DFT results

r2SCAN predicts that the Al_Ge defect (site 2 of 3) in SiGe₅C₆ (P31m, No. 157) (20% Al doping) has an a-axis length of 5.499 angstrom, a lattice constant c of 5.564 angstrom, a ⟨d_NN⟩ (dopant site, 3-fold coordination) of 2.008 angstrom and a ΔV_atom/V_atom of 0.680 %. r2SCAN gives the neutral V_Ge defect (site 5 of 6) in ordered Ge₀.₇₅Si₀.₂₅ (P3m1, No. 156) (supercell of 32 atoms, under germanium-rich conditions) (remark: doubtful: it includes the strain energy of another functional's geometry) an energy of formation of 2.9 eV. PBEsol gives TiV3Pd4Si4 (Pm) an E_f of -0.6 eV/atom. PBEsol predicts that Mg₂TiGeO₆ (R3, No. 146) (remark: doubtful: it includes the strain energy of another functional's geometry) has a ΔE_mix vs. R3̄ MgGeO₃ and R3̄ MgTiO₃ of 25.27 meV/atom. LDA predicts that a sheet of Ge2SiP3 (Cm) (1 layer) has an ionization potential (IP) of 5.8 eV. PBE gives the neutral Alᵢ defect in Ti₂AlN MAX phase (32-atom host supercell) a density of states within about 0.4 eV of the Fermi energy of 0.434 states/eV per atom. PBEsol predicts that a two-dimensional (2D) nanosheet of Fe₄S₂TeSe (remark: doubtful) has a density of states within about 0.4 eV of the Fermi energy of 0.679 states/eV per atom. PET-OMat-S (machine-learned potential) gives the In_Mo defect in TaMoSe₄ (P6̄m2, No. 187) (1 out of 4) (remark: doubtful: it includes the strain energy of another functional's geometry) an energy of substitution of 3.3 eV. PBEsol predicts that the (100) surface of PdNiSi2 (P21) (4.5 Å film) has a calculated electronic band gap of 0.0 eV. LDA gives the (001) surface of MgTa2O6 (P42/mnm) (13.8 Å film) (remark: doubtful: it includes the strain energy of another functional's geometry) a surface energy per unit area of 2.7 J/m². PBE gives ordered Ga₀.₂₅Al₀.₇₅Sb (R3m, No. 160) an E_f of -0.2 eV/atom. PBEsol predicts that Y2Sc2InGa2N7 (Imm2) (remark: doubtful) has a conduction-band effective mass of 0.34 m_e. PBEsol predicts that the neutral Si_Sn defect in ordered Sn₀.₁₂₅Si₀.₈₇₅ (Amm2, No. 38) (supercell of 32 atoms, under tin-rich conditions) has an energy of formation of -0.7 eV. LDA predicts that the Ge_Al defect in ordered Ga₀.₇₅Al₀.₂₅As (Pmm2, No. 25) (1 out of 4) (remark: doubtful: it includes the strain energy of another functional's geometry) has an energy of substitution of 1.8 eV. PBEsol gives Mn2NbVO7 (Cm) a Hill-averaged Poisson ratio of 0.362, a longitudinal acoustic velocity (polycrystalline average) of 5.963 km/s, a v_t (polycrystal) of 2.774 km/s and a Debye temperature Θ_D from the average sound velocity of 395.9 K. PBE gives a (100) slab of InBi (indium bismuthide) (P4/nmm, No. 129) (14.9 Å thick) a surface energy per unit area of 0.4 J/m². LDA gives a (112̄0) slab of TaP (tantalum phosphide) (P6̄m2, No. 187) (10.0 Å thick) (remark: doubtful: it includes the strain energy of another functional's geometry) a surface energy per unit area of 2.9 J/m². PBE0+D3(BJ)-ATM predicts that VHfZrNbO8 (I-4) has a largest atomic spin magnetic moment of 1.517 μ_B. PW91 gives a (112̄0) slab of InGaAlSb₃ (P3m1, No. 156) (4.4 Å thick) an ionization potential (IP) of 5.0 eV. rev-vdW-DF2 gives the neutral V_Se defect (site 2 of 3) in ordered WSe₁.₅Te₀.₅ (P3m1, No. 156) (24-atom host supercell) a calculated largest gap near E_F of 0.519 eV and a calculated E_LUMO − E_HOMO of 0.519 eV. In the lab, ZrO2 (monoclinic, P21/c) shows a mean surface energy of 2.9 J/m² (surface enthalpy, hydrated surface, averaged over facets, calorimetry on nanoparticles). LDA gives a (001) slab of monoclinic zirconium dioxide (P2₁/c, No. 14) (5.3 Å thick) (remark: doubtful: it includes the strain energy of another functional's geometry) a surface energy per unit area of 1.6 J/m². PBEsol gives a neutral Al vacancy in NiAl2 (P-3m1) (27-atom cell) a density of states within about 0.4 eV of the Fermi energy of 0.461 states/eV per atom. Measurements on bulk Ga2O3 (β, C2/m) find an optical gap of 4.7 eV (single crystal, (100) face, UV transmission). vdW-DF2 gives a (100) slab of β-gallium(III) oxide (11.9 Å thick) a calculated electronic band gap of 2.1 eV. HSE06 predicts that a (112̄0) slab of Al₂NP (P3m1, No. 156) (7.0 Å thick) has an electron affinity of 3.4 eV.